Relaxed structures from a DFT study of B on N's site next to interstitial H in BN (P63/mmc); at the measured lattice

They can include metastable forms, forms that only their symmetry keeps from distorting, and reference structures, such as a clean host or a free molecule. Many lattices were held, and may come from another functional. Learned potentials proposed many of the starting structures, and made any amorphous part.

A supercell with the defect (85 B, 1 H and 83 N atoms, net moment 1 μB), relaxed in HSE06:
169
Lattice="-8.764 6.5056 -6.661 -8.764 6.5056 6.661 8.764 6.5056 -6.661" pbc="T T T"
N 0.044 11.617 -11.673
B -1.248 12.301 -11.668
N -1.248 13.749 -11.69
B -6.26 9.401 -8.32
B 3.755 9.401 -8.32
N -5.007 10.124 -8.296
N 2.503 10.124 -8.296
B -5.008 11.57 -8.309
B -2.504 11.571 -8.258
B 0 11.571 -8.257
N -6.26 12.292 -8.328
N -3.756 12.292 -8.3
N -1.252 12.292 -8.275
B -6.26 13.739 -8.33
B -3.756 13.738 -8.323
B -1.252 13.738 -8.313
N -5.008 14.461 -8.334
N -2.504 14.461 -8.327
B -5.008 15.907 -8.334
N -6.26 16.63 -8.33
B -3.757 9.402 -8.249
B -1.252 9.405 -8.177
B 1.252 9.402 -8.249
N -2.505 10.125 -8.201
N 0.001 10.125 -8.2
N -10.013 11.573 -5.057
B -8.746 12.28 -5.061
N -6.229 5.092 -5.037
N -3.739 5.086 -5.001
N -1.249 5.085 -4.983
N 1.242 5.085 -5.001
N 3.733 5.091 -5.038
N 6.226 5.108 -5.016
B -7.479 5.828 -5.041
B -4.986 5.813 -5.012
B -2.494 5.81 -4.982
B -0.003 5.81 -4.982
B 2.489 5.812 -5.012
B 4.983 5.825 -5.042
N -7.492 7.266 -5.035
N -4.992 7.257 -4.999
N -2.497 7.255 -4.968
N -0.001 7.254 -4.968
N 2.495 7.256 -4.998
N 4.996 7.264 -5.035
B -8.757 7.969 -5.032
B -6.242 7.98 -5.014
B -3.745 7.978 -4.977
B -1.249 7.978 -4.961
B 1.248 7.978 -4.977
B 3.745 7.979 -5.013
B 6.259 7.968 -5.032
N -8.758 9.413 -5.034
N -6.245 9.421 -5.009
N -3.747 9.422 -4.973
N -1.249 9.422 -4.956
N 1.249 9.421 -4.972
N 3.748 9.419 -5.008
B -10.013 10.13 -5.042
B -7.501 10.13 -5.031
B -4.996 10.144 -4.992
B -2.498 10.144 -4.964
B 0 10.144 -4.964
B 2.499 10.142 -4.992
N -7.495 11.572 -5.048
N -4.996 11.587 -4.999
N -2.498 11.588 -4.97
N 0 11.588 -4.97
B -6.246 12.305 -5.024
B -3.746 12.31 -4.988
B -1.249 12.311 -4.973
N -8.733 13.72 -5.022
N -6.241 13.751 -5.024
N -3.743 13.754 -5
N -1.249 13.755 -4.985
B -7.485 14.479 -5.011
B -4.989 14.478 -5.019
B -2.495 14.479 -4.994
N -7.434 15.929 -5.016
N -4.969 15.924 -5.033
B -6.203 16.656 -5.044
B -8.636 16.689 -4.861
B -10.015 14.336 -4.848
B -10.011 15.984 -4.479
H -9.996 15.047 -3.671
B -2.504 2.895 -1.679
B 0 2.895 -1.679
N -3.757 3.618 -1.675
N -1.252 3.618 -1.681
N 1.252 3.618 -1.675
B -3.756 5.064 -1.672
B -1.252 5.064 -1.675
B 1.252 5.064 -1.672
N -5.009 5.787 -1.667
N -2.504 5.787 -1.67
N 0 5.787 -1.67
B -7.512 7.232 -1.662
B -5.008 7.233 -1.669
B -2.504 7.233 -1.663
B 0 7.233 -1.663
N -8.764 7.955 -1.666
N -6.26 7.955 -1.673
N -3.756 7.955 -1.665
N -1.252 7.955 -1.657
N 1.252 7.955 -1.664
B -11.268 9.401 -1.669
B -8.764 9.401 -1.669
B -6.26 9.401 -1.673
B -3.756 9.401 -1.663
B -1.252 9.401 -1.655
B 1.251 9.402 -1.662
N -12.52 10.124 -1.67
N -10.016 10.124 -1.663
N -7.512 10.124 -1.671
N -5.008 10.124 -1.67
N -2.504 10.124 -1.659
N 0 10.124 -1.658
B -15.024 11.57 -1.666
B -12.52 11.569 -1.65
B -7.512 11.569 -1.651
B -5.008 11.57 -1.666
B -2.504 11.569 -1.661
B 0 11.569 -1.66
N -13.771 12.293 -1.657
N -6.261 12.293 -1.658
N -3.757 12.292 -1.668
N -1.252 12.292 -1.663
B -3.756 13.738 -1.67
B -1.252 13.737 -1.672
N -15.023 14.461 -1.662
N -5.009 14.461 -1.663
N -2.504 14.46 -1.676
B -6.26 5.064 -1.647
N -7.512 5.787 -1.638
B -10.016 11.569 -1.631
N -11.268 12.292 -1.618
N -8.764 12.292 -1.618
B -13.772 13.738 -1.642
B -11.27 13.736 -1.565
B -8.762 13.736 -1.565
B -6.26 13.738 -1.642
N -12.519 14.461 -1.599
N -7.513 14.461 -1.599
N -10.016 14.458 -1.507
N -2.504 2.907 1.628
B -3.761 3.623 1.63
N -3.768 5.065 1.614
B -5.016 5.798 1.638
B -2.517 5.773 1.602
N -5.022 7.244 1.638
N -2.53 7.213 1.643
B -6.273 7.972 1.642
N -6.293 9.417 1.628
N -3.827 9.422 1.641
B -5.058 10.149 1.616
N -6.266 5.08 1.663
B -7.516 5.804 1.674
N -7.519 7.248 1.662
B -8.767 7.973 1.667
B -3.778 7.971 1.651
N -11.254 9.419 1.663
N -8.771 9.418 1.663
B -12.495 10.146 1.65
B -10.013 10.145 1.67
B -7.531 10.145 1.65
B -2.623 10.179 1.793
N -7.512 5.787 4.994
B -7.512 7.232 4.991
N -8.764 7.955 4.985
